Simulation summary

At the GGA-PBEsol level, Ti incorporated on the vanadium sublattice in CuMnVO₄ in No. 63 (1 out of 4) (remark: not the ground state) shows a calculated electronic gap between occupied and empty levels of 0.000 eV.

According to GW (G0W0 from r²SCAN), B incorporated on the Ga sublattice in hexagonal InGaO₃ (1 out of 6) has a calculated electronic gap between occupied and empty levels of 2.680 eV.